{"formula": "WF₆ on non-crystalline SiO₂ with 2.1 O–SiMe3 and 2.1 OH per nm²", "case": "adsorbed as the whole molecule, 0.69 per square nanometre", "xc": "r²SCAN+rVV10", "remark": "distant slab atoms move, so it may depend on the cell's size; one small patch, and a learned potential made the glass; the surface is metastable, as it has a lower form", "shortest bond from adsorbate W to surface O [Å]": 2.18, "d_min(H···F) for O-H···F hydrogen bonds donated by the surface [Å]": 1.87, "largest change in W-F bond length on adsorption [Å]": 0.067}